Crystal, Symmetry, Case, Functional, "Distance from the Rh atom to its nearest neighbour, Te (charge 0) [Å]", Displacement of the Rh atom from the lattice site (charge 0) [Å]
rhombohedral dibismuth tritelluride, R-3m, Rh replacing Bi, DD-RSH-CAM, 2.68, 0.35